{"formula": "clean NiAl(110) slab", "case": "surface Ni atom (bonded to 6 Al and 4 Ni, and to Ti of the adsorbate; 0.1 Å below the adsorbate-free surface's top heavy atom; one of 2 alike) beside intact adsorbed Ti(NMe2)4, adsorbed at a surface density of 1.08 × 10¹⁴ per cm²", "xc": "r2SCAN+rVV10", "smallest bond length d(Ni–Al) [angstrom]": 2.38, "largest bond length d(Ni–Al) [angstrom]": 2.52, "d_min(Ni–Ni) [angstrom]": 2.71, "largest bonded Ni–Ni distance [angstrom]": 2.94, "d(Ni–Ti_ads) [angstrom]": 3.12}